First-principles data

With PBEsol + Landauer transport, we obtain for S impurity at an interstitial site in the Σ75 asymmetric GB of fcc Cu, θ = 52.2°, (3 -4 0)/(2 -11 10) (site no. 33 of 62 in order of increasing energy from a machine-learning potential, 1.04 solutes per nm²) (remark: the same calculation in r2SCAN missed its lab check on pure metals' clean boundaries; the solute changed the boundary's structure) a specific resistance added to the clean boundary's of 0.103 fΩ m², a specific resistance of 0.299 fΩ m², a mean electron reflection probability of 25.9 % and a Landauer conductance per area of 0.8665 ×10¹⁵ S/m².
With r2SCAN + Landauer transport, we obtain for asymmetric high-angle Σ27 GB in fcc Rh (35.4°) with (1 -4 1) and (-11 -4 5) terminating planes and interstitial C (site no. 1 of 129 in order of increasing energy from a machine-learning potential, 1.09 solutes per nm²) (remark: this method missed its lab check on pure metals' clean boundaries) a specific resistance added to the clean boundary's of 0.025 fΩ m², a specific resistance of 0.470 fΩ m², a mean electron reflection probability (incident from the (1 -4 1) grain) of 52.7 %, a mean electron reflection probability (incident from the (-11 -4 5) grain) of 52.3 % and a Landauer conductance per area of 1.118 ×10¹⁵ S/m².
Calculations on Cu solute at the (10-13)[1-210] STGB in hcp Ru (dopant on Ru site, 1.5 dopant atoms/nm²) with PBEsol + Landauer transport (remark: the same calculation in r2SCAN missed its lab check on pure metals' clean boundaries; may not be converged) yield a specific resistance added to the clean boundary's of 0.058 fΩ m², a specific resistance of 0.378 fΩ m², a mean electron reflection probability of 39.9 % and a Landauer conductance per area of 1.053 ×10¹⁵ S/m².
With r2SCAN + Landauer transport, we obtain for the CsCl-type NiAl Σ3 (111)[1-10] symmetric tilt boundary with Ni replacing Al (GB solute coverage = 3.52 atoms nm⁻²) (remark: this method missed its lab check on pure metals' clean boundaries; may not be converged) a specific resistance added to the clean boundary's of 0.367 fΩ m², a specific resistance of 1.07 fΩ m², a mean electron reflection probability of 53.5 % and a Landauer conductance per area of 0.5015 ×10¹⁵ S/m².
Calculations on Cl at the Σ5 (001) twist grain boundary in bcc Mo (interstitial, 2.01 solute atoms per nm²) with r2SCAN + Landauer transport (remark: this method missed its lab check on pure metals' clean boundaries; may not be converged) yield a specific resistance added to the clean boundary's of 0.29 fΩ m², a specific resistance of 1.40 fΩ m², a mean electron reflection probability of 63.4 % and a Landauer conductance per area of 0.4519 ×10¹⁵ S/m².
Calculations on magnesium at a Σ5 coincidence-site-lattice symmetric tilt boundary in fcc Ir, (210) plane and [001] tilt axis (dopant on Ir site, 1.21 dopant atoms/nm²) with r2SCAN + Landauer transport (remark: this method missed its lab check on pure metals' clean boundaries; may not be converged) yield a specific resistance added to the clean boundary's of 0.078 fΩ m², a specific resistance of 0.533 fΩ m², a mean electron reflection probability of 52.3 % and a Landauer conductance per area of 0.9797 ×10¹⁵ S/m².
With PBEsol + Landauer transport, we obtain for P substituting for Ni at the (011) twin boundary in MnP-type NiSi (1.51 solute atoms per nm²) (remark: the same calculation in r2SCAN missed its lab check on pure metals' clean boundaries; may not be converged) a specific resistance added to the clean boundary's of 0.030 fΩ m², a specific resistance of 1.81 fΩ m², a mean electron reflection probability of 50.8 % and a Landauer conductance per area of 0.2804 ×10¹⁵ S/m².
Calculations on Cu substituting for Al at the Σ3 (111)[1-10] symmetric tilt grain boundary in CsCl-type RuAl (3.24 solute atoms per nm²) with PBEsol + Landauer transport (remark: the same calculation in r2SCAN missed its lab check on pure metals' clean boundaries; may not be converged) yield a specific resistance added to the clean boundary's of -0.25 fΩ m², a specific resistance of 1.25 fΩ m², a mean electron reflection probability of 63.4 % and a Landauer conductance per area of 0.5078 ×10¹⁵ S/m².